LiSrAl$_{3}$P$_{4}$ (P$\bar{4}$3m, cubic); DFT-PBE; hole mass (harmonic mean over directions) 1.292 m_e
BN (P$\bar{6}$m2, hexagonal), atomically thin sheet, 4 layers; rev-vdW-DF2; hole mass (harmonic mean over directions) 0.929 m_e
GeO (P4/nmm, tetragonal), atomically thin sheet, 1 layer; r2SCAN+rVV10; hole mass (harmonic mean over directions) 7.993 m_e
MgCdGa$_{4}$O$_{8}$ (R3m, rhombohedral); DFT-PBEsol (remark: doubtful); hole mass (harmonic mean over directions) 2.974 m_e
YAl$_{2}$GaN$_{4}$ (P2/m, monoclinic); DFT-r2SCAN; hole mass (harmonic mean over directions) 0.460 m_e
TaVSb$_{2}$O$_{10}$ (Cm, monoclinic); LDA+U; hole mass (harmonic mean over directions) 2.050 m_e
Sc5InN6 (C2/m); optB88-vdW; hole mass (harmonic mean over directions) 0.470 m_e
B$_{6}$PN$_{5}$ (P31m, trigonal); DFT-r2SCAN; hole mass (harmonic mean over directions) 0.634 m_e
MgHgCd$_{2}$Te$_{4}$ (I$\bar{4}$, tetragonal); DFT-PBEsol; hole mass (harmonic mean over directions) 0.155 m_e; shear modulus (Hill average) 13.31 GPa; Young's modulus (Hill average) 35.94 GPa; highest zone-centre vibration of the computed cell 243.7 cm⁻¹; energy of mixing from MgCdTe2 and HgCdTe2 in the I-42d structure 3.562 meV/atom; Poisson's ratio (Hill average) 0.350
Al$_{3}$In$_{3}$Ga$_{2}$P$_{2}$As$_{6}$ (Pm, monoclinic); DFT-PBE; hole mass (harmonic mean over directions) 0.127 m_e; energy of mixing from In3GaPAs3 and Al3GaPAs3 in the Pm structure 9.544 meV/atom
MgZnCdO$_{3}$ (Cm, monoclinic); DFT-r2SCAN; hole mass (harmonic mean over directions) 0.738 m_e; energy of mixing from MgZn2O3 and MgCd2O3 in the Cm structure 0.793 meV/atom
HfSn4S10 (C2/m), sheet, 2 layers; DFT (LDA) (remark: doubtful: the k-mesh, or the interpolation on it, may be too coarse); hole mass (harmonic mean over directions) 2.029 m_e
Zn2SiGeP4 (I-4); DFT (LDA); hole mass (harmonic mean over directions) 0.253 m_e; shear modulus (Hill average) 56.30 GPa; Young's modulus (Hill average) 140.8 GPa; highest zone-centre vibration of the computed cell 475.0 cm⁻¹; energy of mixing from ZnGeP2 and ZnSiP2 in the I-42d structure 0.251 meV/atom
Pb$_{4}$HfZrSn$_{2}$O$_{12}$ (Amm2, orthorhombic); r2SCAN+rVV10; hole mass (harmonic mean over directions) 0.699 m_e
AlIn3O6 (R3); DFT (LDA) (remark: doubtful); hole mass (harmonic mean over directions) 2.374 m_e
S (P3221); rev-vdW-DF2; hole mass (harmonic mean over directions) 0.753 m_e